Calculated properties

When rhombohedral PbCs2Se2O8 [R-3m] is calculated with DFT (LDA), the calculated band-gap energy is 3.45 eV. When Ru2Al7 [P-31m] is calculated with DFT (PBEsol) (remark: doubtful), the ρ(300 K) is 25.6 micro-ohm cm. When tetragonal AgZrMg4 [P4/mmm] is calculated with DFT (PBEsol) (remark: without LO-TO splitting), the highest-frequency Γ mode without LO–TO splitting is 259 cm^-1. When cubic IrRbNaKH6 [F-43m] is calculated with DFT (PBEsol), the atomic volume is 14.3 Å³/atom.